compound, symmetry, case, method, remark, result
MnFe, Pm-3m, -, PBEsol, -, net magnetic moment 1.5 μB/atom
Mg2Sn2SiO8, C2/m, -, PBEsol+D3(BJ), -, volume 11 Å³/atom
TaTiPtSe6, Cm, -, TM, -, density of states within about 0.2 eV of the Fermi level 0.524 states/eV per atom
C3H5NTe2, P-1, -, r2SCAN, -, calculated smallest direct gap 2.214 eV
LaY4ScO9, Cm, -, MACE-MPA-0 (machine-learned potential), -, volume 14 Å³/atom
AgYPo2, P4/mmm, -, HSE06, -, calculated band gap 0.0 eV
Sn3S2Se4, P3m1, -, LDA, doubtful: it includes the strain energy of another functional's geometry, formation energy -0.4 eV/atom
SbVO4, Cmc21, -, PBEsol, -, volume 12 Å³/atom
HfCoGe, Pnma, -, SevenNet-l3i5 (machine-learned potential), -, volume 15 Å³/atom
IrBiO4, C2/c, -, PBEsol, -, density of states within about 0.4 eV of the Fermi level 0.572 states/eV per atom
La2Sc4As2S, Cm, -, MACE-MPA-0 (machine-learned potential), -, volume 24 Å³/atom
CsScS2, P63/mmc, -, LAK, doubtful: it includes the strain energy of another functional's geometry, formation energy -2.0 eV/atom
Ba3FeTa2O9, P-3m1, -1.5% biaxial strain in the (0001) plane, r2SCAN, -, net magnetic moment 0.3 μB/atom
NaCrSe2, R-3m, -, r2SCAN, -, calculated band gap 1.1 eV
LiNbPt2, P4/mmm, -, PBEsol+DMFT, -, largest lasting moment of a d shell in the paramagnet 0.146 μB; largest instantaneous moment of a d shell 1.720 μB; mass enhancement of the quasiparticles 1.066
Ba2PbWO6, C2/m, -, HSE06, doubtful, mean electron effective mass 0.58 m_e